B2SO6 in Ibam, #72 by HSE → calculated lowest direct bandgap 8.77 eV, calculated band gap with SOC 8.77 eV
B4C in Cm, #8 by r²SCAN → 2p-projected electron count per B site in the occupied bands 2.2, 2p-projected electron count per C site in the occupied bands 3.3, mean energy of the filled carbon 2p states measured from the valence band edge -4.72 eV